[DFT-r2SCAN] RhRuBaN (space group Pmmm): E_form = -0.1 eV per atom
[DFT-r2SCAN] CuNaP (space group P63/mmc): E_form = -0.3 eV per atom
[DFT-r2SCAN] AlLaSi (space group I41md): E_form = -0.7 eV per atom
[r²SCAN+rVV10] HfCs2P2 (space group Ibam): E_form = -0.9 eV per atom
[r²SCAN+rVV10] Sn3Ca2Te5 (space group I4/mmm): E_form = -0.9 eV per atom
[DFT-r2SCAN] GaPb2F7 (space group Fm-3m): E_form = -2.2 eV per atom
[DFT-r2SCAN] Na2K3F5 (space group I4/mmm): E_form = -2.9 eV per atom
[DFT-PBE] AgLiTe (space group P63mc): E_form = -0.5 eV per atom